the reaction Ir(cod)(Cp)* → Ir(cod)* + (Cp)* on Ir(111) precovered with 5.6 NH per nm², 1.61 nm² cell, cod: 1,5-cyclooctadiene by r2SCAN+rVV10//rev-vdW-DF2 (remark: the same calculation in rev-vdW-DF2 missed its lab check on clean surfaces' barriers; the layer has a lower arrangement that the search missed; the search may have missed a lower arrangement of the layer; the saddle is mainly another motion than the bond's breaking) → activation barrier from the adsorbed reactant 1.63 eV, energy of the transition state relative to the gas-phase reactant 0.36 eV
the reaction CH3CH2OH* → CH3CHOH* + H* on Ru(0001) precovered with 9.8 O per nm², 1.02 nm² cell by rev-vdW-DF2 (remark: this method missed its lab check on clean surfaces' barriers; the barrier may be too high, as the path starts above the reactants' lowest state) → activation barrier from the adsorbed reactant 1.20 eV, reverse activation barrier from the separately adsorbed products 0.42 eV, energy of the transition state less that on the clean surface, both relative to the gas 0.23 eV
dissociation of adsorbed Al(CH$_3$CH(CH$_2$)CH$_3$)2(CH$_2$CHCH$_2$) into adsorbed Al(CH$_3$CH(CH$_2$)CH$_3$)(CH$_2$CHCH$_2$) and adsorbed CH$_3$CH(CH$_2$)CH$_3$ on Al-terminated NiAl(100) by optB88-vdW//rev-vdW-DF2 (remark: the same calculation in rev-vdW-DF2 missed its lab check) → activation barrier from the adsorbed reactant 0.44 eV, energy of the transition state relative to the gas-phase reactant -2.75 eV
surface reaction SiH$_3$Cl(ads) → SiH$_3$(ads) + Cl(ads) on Ni/Si-terminated NiSi(111) initially covered with CH$_2$CHCH$_2$ at 1.7 per nm², A = 1.16 nm² by r2SCAN+rVV10//rev-vdW-DF2 (remark: the same calculation in rev-vdW-DF2 missed its lab check on clean surfaces' barriers) → activation barrier from the adsorbed reactant 0.19 eV, reverse activation barrier from the separately adsorbed products 1.51 eV, energy of the transition state relative to the gas-phase reactant -0.43 eV
CH$_3$OH* → CH$_2$OH* + H* on Mo(321) precovered with 1.2 C$_6$H$_6$/nm², A = 1.67 nm² by r2SCAN+rVV10//rev-vdW-DF2 (remark: the same calculation in rev-vdW-DF2 missed its lab check on clean surfaces' barriers) → activation barrier from the adsorbed reactant 0.64 eV, reverse activation barrier from the separately adsorbed products 1.43 eV
the reaction H2* → 2 H* on Rh(111) precovered with 2.5 Me-amd per nm², 1.57 nm² cell, Me-amd: N,N'-dimethylacetamidinate by RPBE//rev-vdW-DF2 (remark: it may split as it lands) → activation barrier from the adsorbed reactant 0.02 eV
reaction Al(N(CH$_3$)$_2$)2(EtCp)* → Al(N(CH$_3$)$_2$)2* + (EtCp)* on Al-terminated RuAl(100) by rev-vdW-DF2 (remark: this method missed its lab check; an adsorbate's ring lies on the surface, and has nearly left its metal) → activation barrier from the adsorbed reactant 0.52 eV
NO* → N* + O* on Si/Ti-terminated Ti$_5$Si$_3$(0001) by RPBE//rev-vdW-DF2 (remark: the program warned about an electronic state) → activation barrier from the adsorbed reactant 0.07 eV
CCHCHCHC* → CCHCHCC* + H* over the clean Al-terminated D023-ZrAl$_3$(110) surface by optB88-vdW//rev-vdW-DF2 (remark: the same calculation in rev-vdW-DF2 missed its lab check) → activation barrier from the adsorbed reactant 1.05 eV
SiHCl$_3$(ads) → SiHCl$_2$(ads) + Cl(ads) on Si-terminated tetragonal MoSi$_2$(112), PF$_3$-precovered at 4.0 nm⁻², A = 1.24 nm² by rev-vdW-DF2 (remark: this method missed its lab check on clean surfaces' barriers; an adsorbed state may be short-lived; the layer has a lower arrangement that the search missed; the search may have missed a lower arrangement of the layer; only an estimate, as no saddle converged) → activation barrier from the adsorbed reactant 0.69 eV
reaction Co(tmeda)Cl* → Co(tmeda)* + Cl* on Co/Si-terminated CoSi2(110), tmeda: tetramethylethylenediamine by r2SCAN+rVV10//rev-vdW-DF2 (remark: the same calculation in rev-vdW-DF2 missed its lab check; only an estimate, as no saddle converged; the top lies below the separated reactants or products) → activation barrier from the adsorbed reactant -0.20 eV
reaction CH2C(CH2)NC* → CH2CCH2* + CN* on Ni-terminated δ-Ni2Si(100) (axes b < a < c) precovered with 7.6 Si per nm², A = 1.05 nm² by rev-vdW-DF2 (remark: this method missed its lab check on clean surfaces' barriers; the barrier may be too high, as the path starts above the reactants' lowest state) → activation barrier from the adsorbed reactant 1.34 eV, reverse activation barrier from the separately adsorbed products 1.17 eV, energy of the transition state less that on the clean surface, both relative to the gas 0.25 eV
the reaction cyclo[C(CH3)(SiH3)CHCHCHCH]* → (MeCp)* + SiH3* on Si-terminated HfSi(210) (axes b < c < a) by optB88-vdW//rev-vdW-DF2 (remark: the same calculation in rev-vdW-DF2 missed its lab check) → activation barrier from the adsorbed reactant 0.39 eV, energy of the transition state relative to the gas-phase reactant -1.54 eV
the reaction SiF* → F* + Si* on Si-terminated tetragonal WSi2(112) precovered with 16.9 Si per nm², 1.24 nm² cell by RPBE//rev-vdW-DF2 (remark: the surface itself rearranges; the layer rearranges into a lower form than its reference; the layer has a lower arrangement that the search missed; counts from the reactant's rearranged layer) → activation barrier from the adsorbed reactant 1.52 eV
reaction AlH(N(CH3)3)* → AlH* + N(CH3)3* on Al/Cu-terminated θ-CuAl2(101) by optB88-vdW//rev-vdW-DF2 (remark: the same calculation in rev-vdW-DF2 missed its lab check) → activation barrier from the adsorbed reactant 0.75 eV
the reaction CoCp2* → Co(Cp)* + (Cp)* on Co/Si-terminated CoSi(100) precovered with 6.4 Cl per nm², 1.56 nm² cell by optB88-vdW//rev-vdW-DF2 (remark: the same calculation in rev-vdW-DF2 missed its lab check on clean surfaces' barriers; includes a transfer of charge that depends on the cell, and is probably overstated; DFT didn't follow the whole path) → activation barrier from the adsorbed reactant 2.33 eV
the reaction Al(C2H5)(dmap)* → Al(dmap)* + C2H5* on Al-terminated Ni2Al3(10-11), dmap: 1-dimethylamino-2-propoxide by RPBE//rev-vdW-DF2 → activation barrier from the adsorbed reactant 0.88 eV